r²SCAN gives monoclinic La4PtO7 [C2/m] an elastic stiffness C11 of 248 GPa, an elastic stiffness C12 of 115 GPa, an elastic stiffness C13 of 90.2 GPa, an elastic stiffness C22 of 291 GPa, an elastic stiffness C23 of 64.1 GPa and an elastic stiffness C33 of 147 GPa.
r2SCAN+rVV10 predicts that C11H11NO5Zn [P-1] has an elastic stiffness C44 of 3.8 GPa, an elastic stiffness C55 of 18.2 GPa, an elastic stiffness C66 of 24.3 GPa, an elastic stiffness C14 of 0.3 GPa, an elastic stiffness C15 of 3.3 GPa and an elastic stiffness C16 of 13.9 GPa.